beta-MoB2 (space group R-3m), Mg substituting for Mo, 1 in 8 / hybrid DFT (HSE06) (remark: doubtful: it includes the strain energy of another functional's geometry) / substitution energy: 1.73 eV
Zn2BiVO6 (space group P-1), P substituting for O (site 1 of 6), 1 in 24 / DFT (PBEsol) / substitution energy: 5.77 eV
Pb2SSe (space group Pm), N substituting for S (site 2 of 3), 1 in 6 / hybrid DFT (HSE06) (remark: doubtful) / substitution energy: 4.14 eV
Zr₂Ta₂MoC₅ (space group Cm, No. 8), P_C defect (next to 6 Ta), 1 in 15 / hybrid DFT (HSE06) / substitution energy: 1.31 eV
Y3SbO7 (space group Cmcm), Sc substituting for Y (8-fold site), 1 in 12 / DFT (r2SCAN) / substitution energy: 1.13 eV
TaN (space group P-62m), Bi substituting for Ta (6-fold site), 1 in 18 / DFT (r2SCAN) (remark: doubtful: two programs disagree under PBEsol) / substitution energy: 7.76 eV
Cu₆Zn₅Ge (space group P2/m, No. 10), Co_Cu defect (next to 4 Cu, 2 Ge and 6 Zn), 1 in 12 / DFT (r2SCAN) (remark: doubtful: the cells may differ in a second way, such as a distortion that only some of them made, so their differences needn't come from the stated change) / substitution energy: 0.21 eV
LaCr₄Al₈ (space group C2/m, No. 12), Si_Al defect (14-fold site), 1 in 16 / mBEEF (remark: doubtful: it includes the strain energy of another functional's geometry) / substitution energy: 0.13 eV
CoPtNiAl (space group Cm, No. 8), Sn_Al defect, 1 in 9 / r²SCAN+rVV10 (remark: doubtful: it includes the strain energy of another functional's geometry) / substitution energy: 1.74 eV
CaBi2ZrO6 (space group R3), Cd substituting for Bi (site 2 of 2), 1 in 8 / r²SCAN+D3(BJ) / substitution energy: 1.47 eV
Mo₂GaC MAX phase (space group P6₃/mmc, No. 194), Li_Mo defect, 1 in 16 / DFT (PBEsol) / substitution energy: -0.07 eV
Mg₂Zn₅S₇ (space group R3m, No. 160), Li_Zn defect (site 5 of 5), 1 in 15 / DFT (PBEsol) / substitution energy: 0.61 eV